Calculated properties

compound, space group, functional, result
tetragonal PdAg2Zn3, P4/mmm, r²SCAN, Pd 4d orbital occupancy per atom 9.6; mean energy of the filled palladium 4d states measured from the Fermi level -3.30 eV; Ag 4d orbital occupancy per atom 9.9; mean energy of the filled silver 4d states measured from the Fermi level -5.42 eV; Zn 3d orbital occupancy per atom 10; mean energy of the filled zinc 3d states measured from the Fermi level -7.71 eV
Zr3Ni2, P4/mbm, r²SCAN, Zr 4d orbital occupancy per atom 3.1; mean energy of the filled zirconium 4d states measured from the Fermi level -1.94 eV; Ni 3d orbital occupancy per atom 8.8; mean energy of the filled nickel 3d states measured from the Fermi level -2.32 eV
cubic Sr6Al7O16, I-43d, r²SCAN, Al 3p orbital occupancy per atom 0.7; mean energy of the filled aluminum 3p states measured from the Fermi level -7.27 eV; O 2p orbital occupancy per atom 5.3; mean energy of the filled oxygen 2p states measured from the Fermi level -6.32 eV
tetragonal Pd12CuGa3, P4/mmm, r²SCAN, Ga 4p orbital occupancy per atom 2.0; mean energy of the filled gallium 4p states measured from the Fermi level -3.89 eV
monoclinic Nd3Pd5Sn5, C2/m, r²SCAN, Nd 5d orbital occupancy per atom 2.2; mean energy of the filled neodymium 5d states measured from the Fermi level -2.41 eV; Pd 4d orbital occupancy per atom 9.3; mean energy of the filled palladium 4d states measured from the Fermi level -3.22 eV; Sn 5s orbital occupancy per atom 1.4; mean energy of the filled tin 5s states measured from the Fermi level -7.65 eV
tetragonal Sr2Zn3Al4Si, P-4m2, r²SCAN, Zn 3d orbital occupancy per atom 9.9; mean energy of the filled zinc 3d states measured from the Fermi level -7.56 eV; Al 3p orbital occupancy per atom 2.8; mean energy of the filled aluminum 3p states measured from the Fermi level -2.76 eV; Si 3p orbital occupancy per atom 3.2; mean energy of the filled silicon 3p states measured from the Fermi level -3.50 eV
trigonal Ba3Cu4P4, P-3m1, r²SCAN, Ba 5p orbital occupancy per atom 6.0; mean energy of the filled barium 5p states measured from the Fermi level -13.48 eV; Cu 3d orbital occupancy per atom 9.7; mean energy of the filled copper 3d states measured from the Fermi level -3.04 eV; P 3p orbital occupancy per atom 4.5; mean energy of the filled phosphorus 3p states measured from the Fermi level -2.72 eV
La3TcO7, Cmcm, r²SCAN, La 5d orbital occupancy per atom 1.1; centre of gravity of the occupied La 5d states with respect to the top of the valence band -3.52 eV; La 4f orbital occupancy per atom 0.2; centre of gravity of the occupied La 4f states with respect to the top of the valence band -2.50 eV; Tc 4d orbital occupancy per atom 4.5; centre of gravity of the occupied Tc 4d states with respect to the top of the valence band -4.24 eV
orthorhombic Rb3SBr, Pnma, r2SCAN+rVV10, Rb 4p orbital occupancy per atom 6.0; centre of gravity of the occupied Rb 4p states with respect to the top of the valence band -10.99 eV; S 3p orbital occupancy per atom 5.4; centre of gravity of the occupied S 3p states with respect to the top of the valence band -0.26 eV; Br 4p orbital occupancy per atom 5.8; centre of gravity of the occupied Br 4p states with respect to the top of the valence band -3.13 eV
kieserite-type FeSO4·H2O, -, r2SCAN+U, O 2p orbital occupancy per atom 5.0; centre of gravity of the occupied O 2p states with respect to the top of the valence band -4.89 eV
K3Cu(CN)4, R3c, r²SCAN, K 3p orbital occupancy per atom 6.0; centre of gravity of the occupied K 3p states with respect to the top of the valence band -12.57 eV; Cu 3d orbital occupancy per atom 9.5; centre of gravity of the occupied Cu 3d states with respect to the top of the valence band -1.31 eV; C 2p orbital occupancy per atom 2.6; centre of gravity of the occupied C 2p states with respect to the top of the valence band -3.48 eV
orthorhombic Ni5FeO4(BO3)2, Pmc2_1, r2SCAN+U, O 2p orbital occupancy per atom 5.1; centre of gravity of the occupied O 2p states with respect to the top of the valence band -3.89 eV
orthorhombic MgHfPt4Si2, Amm2, r²SCAN, Hf 5d orbital occupancy per atom 3.0; mean energy of the filled hafnium 5d states measured from the Fermi level -3.48 eV; Pt 5d orbital occupancy per atom 9.0; mean energy of the filled platinum 5d states measured from the Fermi level -4.27 eV; Si 3p orbital occupancy per atom 3.0; mean energy of the filled silicon 3p states measured from the Fermi level -5.08 eV
monoclinic C13H9CdNO4, C2/c, r2SCAN+rVV10, C 2p orbital occupancy per atom 2.7; centre of gravity of the occupied C 2p states with respect to the top of the valence band -4.38 eV; O 2p orbital occupancy per atom 4.8; centre of gravity of the occupied O 2p states with respect to the top of the valence band -2.64 eV
hexagonal W3MoSe2S6, P-6m2, r2SCAN+rVV10, S 3p orbital occupancy per atom 4.3; centre of gravity of the occupied S 3p states with respect to the top of the valence band -4.21 eV
monoclinic C4H12AgNSe5, Cc, r2SCAN+rVV10, Ag 4d orbital occupancy per atom 9.8; centre of gravity of the occupied Ag 4d states with respect to the top of the valence band -3.46 eV; C 2p orbital occupancy per atom 3.0; centre of gravity of the occupied C 2p states with respect to the top of the valence band -6.92 eV; N 2p orbital occupancy per atom 2.3; centre of gravity of the occupied N 2p states with respect to the top of the valence band -7.93 eV
tetragonal Zr2Ni2Pd2InAl, P-4m2, r²SCAN, Zr 4d orbital occupancy per atom 3.0; mean energy of the filled zirconium 4d states measured from the Fermi level -2.76 eV; Ni 3d orbital occupancy per atom 8.9; mean energy of the filled nickel 3d states measured from the Fermi level -1.83 eV; Pd 4d orbital occupancy per atom 9.2; mean energy of the filled palladium 4d states measured from the Fermi level -3.92 eV
monoclinic K2PbHgF8, P2/m, r²SCAN, Hg 5d orbital occupancy per atom 9.8; centre of gravity of the occupied Hg 5d states with respect to the top of the valence band -3.64 eV; F 2p orbital occupancy per atom 5.6; centre of gravity of the occupied F 2p states with respect to the top of the valence band -1.58 eV
Ag3Te2Cl2, C2/m, r2SCAN+rVV10, Cl 3p orbital occupancy per atom 5.6; mean energy of the filled chlorine 3p states measured from the Fermi level -3.87 eV
orthorhombic Sr3CuGe2, Pnma, r²SCAN, Cu 3d orbital occupancy per atom 9.8; mean energy of the filled copper 3d states measured from the Fermi level -2.77 eV; Ge 4s orbital occupancy per atom 1.7; mean energy of the filled germanium 4s states measured from the Fermi level -7.68 eV; Ge 4p orbital occupancy per atom 4.0; mean energy of the filled germanium 4p states measured from the Fermi level -1.18 eV
monoclinic KHS2O7, P2_1/c, r²SCAN, K 3p orbital occupancy per atom 6.0; centre of gravity of the occupied K 3p states with respect to the top of the valence band -10.29 eV; H 1s orbital occupancy per atom 0.4; centre of gravity of the occupied H 1s states with respect to the top of the valence band -8.70 eV; S 3p orbital occupancy per atom 1.4; centre of gravity of the occupied S 3p states with respect to the top of the valence band -6.34 eV
Mg3IrAl3Si2, P-62m, r²SCAN, Ir 5d orbital occupancy per atom 8.4; mean energy of the filled iridium 5d states measured from the Fermi level -2.86 eV; Al 3p orbital occupancy per atom 2.4; mean energy of the filled aluminum 3p states measured from the Fermi level -3.99 eV; Si 3p orbital occupancy per atom 3.7; mean energy of the filled silicon 3p states measured from the Fermi level -2.81 eV
orthorhombic LaGaAl2, Amm2, r²SCAN, La 5d orbital occupancy per atom 2.4; mean energy of the filled lanthanum 5d states measured from the Fermi level -1.89 eV; La 4f orbital occupancy per atom 0.1; mean energy of the filled lanthanum 4f states measured from the Fermi level -1.29 eV; Ga 4s orbital occupancy per atom 1.1; mean energy of the filled gallium 4s states measured from the Fermi level -5.95 eV
monoclinic Sc2O2IBr, C2/m, r2SCAN+rVV10, Br 4p orbital occupancy per atom 5.4; centre of gravity of the occupied Br 4p states with respect to the top of the valence band -2.12 eV
hexagonal SnSeS, P6_3mc, r2SCAN+rVV10, Sn 5s orbital occupancy per atom 1.2; centre of gravity of the occupied Sn 5s states with respect to the top of the valence band -7.52 eV; Sn 5p orbital occupancy per atom 2.0; Se 4p orbital occupancy per atom 4.4; centre of gravity of the occupied Se 4p states with respect to the top of the valence band -1.84 eV; S 3p orbital occupancy per atom 4.5
GdYO3, Pnma, r²SCAN, Gd 5d orbital occupancy per atom 1.2; centre of gravity of the occupied Gd 5d states with respect to the top of the valence band -1.86 eV; Gd 4f orbital occupancy per atom 7.1; centre of gravity of the occupied Gd 4f states with respect to the top of the valence band -2.27 eV; Y 4d orbital occupancy per atom 1.2; centre of gravity of the occupied Y 4d states with respect to the top of the valence band -2.00 eV
Co3Se8, R-3, r²SCAN, Co 3d orbital occupancy per atom 7.8; mean energy of the filled cobalt 3d states measured from the Fermi level -2.13 eV; Se 4p orbital occupancy per atom 4.2; mean energy of the filled selenium 4p states measured from the Fermi level -4.12 eV
orthorhombic SrPdP2O7, Imma, r²SCAN, Pd 4d orbital occupancy per atom 8.6; centre of gravity of the occupied Pd 4d states with respect to the top of the valence band -2.75 eV; P 3p orbital occupancy per atom 1.1; centre of gravity of the occupied P 3p states with respect to the top of the valence band -7.32 eV; O 2p orbital occupancy per atom 5.0; centre of gravity of the occupied O 2p states with respect to the top of the valence band -5.01 eV
hexagonal Y3AgIn5, P-62m, r²SCAN, Y 4d orbital occupancy per atom 2.0; mean energy of the filled yttrium 4d states measured from the Fermi level -2.07 eV; Ag 4d orbital occupancy per atom 9.7; mean energy of the filled silver 4d states measured from the Fermi level -5.66 eV; In 5s orbital occupancy per atom 1.1; mean energy of the filled indium 5s states measured from the Fermi level -6.22 eV
Nd2NiMnO6 double perovskite, -, r2SCAN+U, Nd 5d orbital occupancy per atom 1.2; centre of gravity of the occupied Nd 5d states with respect to the top of the valence band -3.15 eV; Ni 3d orbital occupancy per atom 8.2; centre of gravity of the occupied Ni 3d states with respect to the top of the valence band -2.87 eV; Mn 3d orbital occupancy per atom 4.8; centre of gravity of the occupied Mn 3d states with respect to the top of the valence band -4.04 eV
monoclinic HfZrTiNi3PdAs4, Pm, r²SCAN, Ni 3d orbital occupancy per atom 8.9; mean energy of the filled nickel 3d states measured from the Fermi level -2.28 eV; Pd 4d orbital occupancy per atom 9.2; mean energy of the filled palladium 4d states measured from the Fermi level -3.88 eV; As 4s orbital occupancy per atom 1.6; mean energy of the filled arsenic 4s states measured from the Fermi level -12.25 eV
cubic Ca6Ag16N, Im-3m, r²SCAN, Ag 4d orbital occupancy per atom 9.9; mean energy of the filled silver 4d states measured from the Fermi level -4.93 eV; N 2p orbital occupancy per atom 4.9; mean energy of the filled nitrogen 2p states measured from the Fermi level -2.61 eV